{"compound": "pyrite-type PtSb2", "space_group": "Pa-3", "system": "(111) surface, 3.7 Å film", "method": "DFT-PBEsol", "remark": "doubtful: the cells may differ in a second way, such as a distortion that only some of them made, so their differences needn't come from the stated change", "mean distance to the closest neighbouring atom [Å]": 2.789, "distance between the top and bottom atomic planes of the slab [Å]": 1.814, "shortest interatomic distance [Å]": 2.789}
{"compound": "monoclinic FeCoB2 (010) surface", "space_group": "P21/m, no. 11", "system": "6.0 Å thick film", "method": "DFT-PBE", "mean distance to the closest neighbouring atom [Å]": 1.924, "distance between the top and bottom atomic planes of the slab [Å]": 4.431, "shortest interatomic distance [Å]": 1.774}
{"compound": "t-zirconia (100) surface", "system": "5.3 Å thick film", "method": "DFT (LDA)", "mean distance to the closest neighbouring atom [Å]": 2.072, "distance between the top and bottom atomic planes of the slab [Å]": 3.669, "shortest interatomic distance [Å]": 2.035}
{"compound": "hexagonal hafnium nitride (10-10) surface", "space_group": "P63/mmc, no. 194", "system": "10.8 Å thick film", "method": "DFT-PBEsol", "mean distance to the closest neighbouring atom [Å]": 2.210, "distance between the top and bottom atomic planes of the slab [Å]": 9.506, "shortest interatomic distance [Å]": 2.166}
{"compound": "monoclinic HfTiSe4", "space_group": "C2/m, no. 12", "system": "sheet, 2 layers thick", "method": "PBE+D3(BJ)", "mean distance to the closest neighbouring atom [Å]": 2.583, "thickness excluding van der Waals radii [Å]": 9.227, "mean spacing of neighbouring layers [Å]": 6.020}
{"compound": "monoclinic SnSSe", "space_group": "Cm, no. 8", "system": "sheet, thickness 1 layer", "method": "PBE+D3(BJ)", "mean distance to the closest neighbouring atom [Å]": 2.627, "thickness excluding van der Waals radii [Å]": 3.433, "cell parameter a [Å]": 3.749, "b-axis length [Å]": 32.29}
{"compound": "monoclinic WMoS2Se2", "space_group": "Pm, no. 6", "system": "sheet, 2 layers thick", "method": "PBE+D3(BJ)", "mean distance to the closest neighbouring atom [Å]": 2.447, "thickness excluding van der Waals radii [Å]": 9.443, "mean spacing of neighbouring layers [Å]": 6.189}
{"compound": "MgSbS3", "system": "sheet", "method": "DFT-PBE", "mean distance to the closest neighbouring atom [Å]": 2.435, "thickness excluding van der Waals radii [Å]": 3.440, "cell parameter a [Å]": 6.444, "mean S–neighbor distance (3 nearest neighbors) [Å]": 2.578}